PBEsol+DMFT at 600 K with a fixed double counting predicts that AuNi4Lu in F-43m (double counting: fixed, kelvin: 600) has a relative DMFT spectral weight of the magnetic ions at the poorer gap edge (taken as 0 for no gap or a gap set by a wide band) of 0.0 %.